With SevenNet-l3i5 (machine-learned potential), we obtain for oxygen on the nitrogen site in Zr3GeN (Cmcm, No. 63) (1/6 substitution) a substitution energy E_sub of -1.03 eV.